Simulation summary

An ultrathin sheet of LaBrI2 was studied in HSE06, where its calculated largest Eg near the Fermi energy equals 3.599 eV and its calculated energy gap between occupied and unoccupied states equals 3.599 eV.
Within r²SCAN+rVV10, neutral V_Cu in trigonal SrCaCu2P2 in P-3m1, trigonal (24 atoms per supercell, pure elements as reference) is found to have an E_form of 0.6 eV.
monoclinic Ta2W3S10 in Cm, monoclinic was studied in rVV10, where its formation energy equals -1.0 eV per atom.
monoclinic Cs2SrGe2Se4 in C2/m, monoclinic was studied in r2SCAN, where its electron band mass equals 0.34 m_0.
Within HSE06, Ag_Au in tetragonal Sr2CoAuN in P4/mmm, tetragonal (1 out of 6) (remark: doubtful: it includes the strain energy of another functional's geometry) is found to have an energy of substitution of 0.9 eV.
Within r2SCAN, orthorhombic K2Sr2STe2 in Immm, orthorhombic is found to have a Debye temperature derived from elastic moduli of 167.9 K.
Within r2SCAN, Si_C (next to 3 Hf and 3 Ta) in rhombohedral V2HfTa2C5 in R3m, rhombohedral (1 out of 20) is found to have an energy of substitution of 4.5 eV.
Neutral V_Au in triclinic MgAuF5 in P-1, triclinic (28-atom simulation cell) was studied in r2SCAN, where its net spin magnetic moment per cell equals 1 μ_B and its maximum local spin moment equals 0.555 μ_B.
Within HSE06, a (11-20) slab of rhombohedral MgCd2ZnS4 in R3m, rhombohedral (film 4.0 angstroms in thickness) is found to have a mean nearest-neighbour distance of 2.359 Å, a film thickness measured between the outermost atomic centers of 2.436 Å and a minimum nearest-neighbour distance of 2.233 Å.
A (11-20) slab of rhombohedral CrIr2Pd in R-3m, rhombohedral (film 4.0 angstroms in thickness) was studied in r2SCAN, where its vacuum work function equals 4.5 eV.
Within HSE06, hexagonal Y2IrGa3 in P63/mmc, hexagonal is found to have a calculated electronic band gap of 0.0 eV.
Within r2SCAN, CuGa4Al in I4/mcm is found to have a formation energy of 0.0 eV per atom.
monoclinic Ag2In2S3O in Pm, monoclinic was studied in r2SCAN, where its bulk modulus B0 equals 51 GPa.
Within r2SCAN, neutral Ga_Pt in tetragonal PtNi2Ga in I-4m2, tetragonal (32-atom simulation cell) is found to have an average nearest-neighbor outward relaxation at the defect site of -0.043 Å and a largest displacement magnitude among host-lattice atoms of 0.180 Å.
Within HSE06, a neutral S vacancy (site 3 of 5) in a sheet of Sn2PtS5Se (27-atom cell) is found to have a calculated largest Eg near the Fermi energy of 1.751 eV and a calculated energy gap between occupied and unoccupied states of 1.751 eV.
C_Si in orthorhombic Sr2AgGeSi2 in Fmmm, orthorhombic (1 out of 8) was studied in LDA (remark: doubtful: it includes the strain energy of another functional's geometry), where its energy of substitution equals 2.6 eV.
Fe5Ge3 in Im-3m was studied in mBEEF, where its density of states within about 0.4 eV of the Fermi energy equals 0.779 states/eV per atom, its spin polarisation of the electronic states near the Fermi level equals -45.87 % and its maximum local spin moment equals 2.574 μ_B. In the lab, Fe5Ge3 (B8_2, P63/mmc) shows an ordered moment of 1.9 μB (for Fe, 0 K, 2d site).
trigonal BaGa2Ge2 in P-3m1, trigonal was studied in r²SCAN+rVV10 (remark: doubtful: it includes the strain energy of another functional's geometry), where its formation energy equals -0.4 eV per atom.
Ni_Al (next to 8 Al and 4 Ti) in HfGa2-type TiAl2 (1 out of 16) was studied in SOGGA, where its density of states within about 0.4 eV of the Fermi energy equals 0.495 states/eV per atom.
A (001) slab of tetragonal YCo4Sn6 in I-42m, tetragonal (film 9.3 angstroms in thickness) was studied in r2SCAN, where its surface energy σ equals 1.0 J/m2.
Al5P3Sb2 in Imm2 was studied in r2SCAN, where its V/N equals 24 A^3/atom.
Cd_Hg in cubic Ca2HgSn in Fm-3m, cubic (1 out of 8) was studied in rVV10 (remark: doubtful: it includes the strain energy of another functional's geometry), where its energy of substitution equals 0.4 eV.
Neutral Co_In in orthorhombic CoNiInSb in Pmma, orthorhombic (32-atom simulation cell) was studied in HSE06, where its density of states within about 0.4 eV of the Fermi energy equals 0.340 states/eV per atom, its spin polarisation of the electronic states near the Fermi level equals 1.10 %, its net spin magnetic moment per cell equals 12.98 μ_B and its maximum local spin moment equals 2.106 μ_B.
Ge_In (site 3 of 7) in monoclinic In7NP6 in Cm, monoclinic (1 out of 21) was studied in HSE06, where its energy of substitution equals 1.0 eV.
Ta_Ge in β-MoGe2 in I4/mmm, tetragonal (1 out of 18) was studied in r2SCAN, where its unit cell dimension a equals 3.326 Å, its c equals 8.282 Å, its average nearest-neighbor distance at the 10-coordinate dopant site equals 2.747 Å and its relative change in mean atomic volume equals 1.507 %.
Within r²SCAN+D3(BJ), a (010) slab of orthorhombic PdCu5Zn6 in Cmmm, orthorhombic (film 5.7 angstroms in thickness) is found to have a surface energy σ of 1.9 J/m2.
A (10-10) slab of rhombohedral LaIr2PdAl4 in R-3m, rhombohedral (film 6.1 angstroms in thickness) was studied in HSE06, where its vacuum work function equals 3.4 eV.
A (110) slab of tetragonal MgTaPt2 in P4/mmm, tetragonal (film 8.1 angstroms in thickness) was studied in r2SCAN, where its vacuum work function equals 4.5 eV.
Within HSE06, Y_Ca (next to 4 Ca and 12 Pd) in trigonal ordered Ba0.25Ca0.75Pd2 in P3m1, trigonal (1 out of 9) (remark: doubtful: it includes the strain energy of another functional's geometry) is found to have an energy of substitution of -0.5 eV.
orthorhombic Co4ZrNbGe4 in Cmmm, orthorhombic was studied in HSE06, where its longitudinal wave velocity of the polycrystalline aggregate equals 6.140 km/s, its vt (polycrystal) equals 3.367 km/s and its Debye temperature derived from elastic moduli equals 465.4 K.
rhombohedral MgHf3N in R-3m, rhombohedral was studied in HSE06, where its density of states within about 0.4 eV of the Fermi energy equals 0.421 states/eV per atom.
Within rVV10, vanadium on the Hf site (site 2 of 3) in monoclinic Hf3ZrS7Se in Pm, monoclinic (1 out of 6) is found to have a net spin magnetic moment per cell of 1 μ_B and a maximum local spin moment of 1.089 μ_B.